DFT results

Compound  Space group  Case  Functional  Result
Hf4Mn  Ibam  -0.5% biaxial strain in the (001) plane  r2SCAN  magnetic moment per atom 0.22 μ_B/atom
Ga2SiSe  I-42d  +1.5% shear strain between [100] and [001]  HSE06  average nearest-neighbor distance ⟨dNN⟩ 2.424 Å; maximum first-shell bond length around gallium 2.566 Å
Pt3TiTeSe7  Cm  -  LDA  DOS near EF (about ±0.4 eV) 0.270 states/eV per atom
BaTa2Sb2O11  Cm  -  r2SCAN  calculated density 5.757 g cm⁻³; average nearest-neighbor distance ⟨dNN⟩ 1.927 Å; a 9.605 Å; lattice parameter b 5.720 Å; c 10.10 Å; β angle of the conventional unit cell 107.2 deg